DFT results

At the r²SCAN level, RbAu4Ga4 (space group I4/m) shows a density of states at the Fermi level with spin-orbit coupling of 0.17 per eV per atom.